Computed values

compound & space group & method & theoretical E_gap [eV] \\
\hline
Y16C7PS8 & P-1 & HSE06 hybrid DFT & 0.0 \\
tetragonal NaCsS & P4/nmm, no. 129 & r²SCAN+rVV10 & 3.0 \\